Computed values

[DFT (r2SCAN)] Nb8Co2RhSb4 in I-42m: principal component of the electric field gradient at the niobium site = 5.95 ×10²¹ V/m², electric field gradient asymmetry η at the niobium nucleus = 0.73, Nb NQCC (absolute value) = 46.0 MHz, highest ν_NQR(Nb) = 7.33 MHz, principal component of the electric field gradient at the cobalt site = 0.76 ×10²¹ V/m², electric field gradient asymmetry η at the cobalt nucleus = 0.47
[DFT (r2SCAN)] BaSr5 in P-62m: shortest Sr–Sr distance = 4.32 Å, nearest-neighbour Ba–Sr distance = 4.35 Å
[r2SCAN+rVV10] rhombohedral Dy1 Pb2 S6 U1 in R3, rhombohedral: electron effective mass = 5.90 m_e
[r2SCAN+U] triclinic Ba1 Co1 O8 S2 in P-1, triclinic: nearest-neighbour S–O distance = 1.45 Å, nearest-neighbour Co–O distance = 2.03 Å, nearest-neighbour Ba–O distance = 2.73 Å
[DFT (r2SCAN)] orthorhombic Bi1 Mg6 Zn1 in Amm2, orthorhombic: Bi NQCC (absolute value) = 158 MHz, highest ν_NQR(Bi) = 24.3 MHz
[DFT (r2SCAN)] tetragonal Co1 Ir1 Si2 Y1 in I-4m2, tetragonal: rigidity modulus = 108 GPa, elastic modulus (E) = 268 GPa, Poisson ratio (ν) = 0.24, crystal density = 8.49 g cm⁻³, bulk modulus = 171 GPa, universal elastic anisotropy (A_U) = 0.11
[DFT (r2SCAN)] orthorhombic Al1 Sc1 Sn1 in Cmcm, orthorhombic: Fermi-level density of states = 0.38 per eV per atom
[DFT (r2SCAN)] Li4BeF6 in Cc: energy above the hull (EAH) = 46 meV/atom, cohesive energy (E_coh) = 4.62 eV atom⁻¹, crystal density = 2.29 g cm⁻³
[DFT (r2SCAN)] tetragonal F1 K3 O4 Se1 in I4/mcm, tetragonal: r2SCAN gap without SOC = 4.95 eV
[r2SCAN+rVV10 shifted to the HSE06 gap] orthorhombic S4 Sn1 Sr2 in Cmmm, orthorhombic: computed optical absorption onset relative to E_g = 0.31 eV, photon energy at which the direct absorption coefficient reaches 10 μm⁻¹ = 3.31 eV, absorption coefficient at 589 nm from direct transitions = 0.71 per μm, ideal solar conversion efficiency of a 0.5 micron thick PV cell without phonon-assisted absorption = 18.1 %
[r2SCAN+rVV10] rhombohedral Ge3 Te5 Y8 in R-3m, rhombohedral: lightness (L*) = 65, a* coordinate in CIELAB color space = 2, color parameter b* = 4, CIELAB chroma = 5
[r2SCAN+rVV10] monoclinic Cl6 K2 Na1 Tl1 in P21/c, monoclinic: energy above the hull (EAH) = 0.0 meV/atom, cohesive energy (E_coh) = 3.09 eV atom⁻¹, crystal density = 3.20 g cm⁻³, spin-orbit-corrected formation energy per atom = -1.757 eV atom⁻¹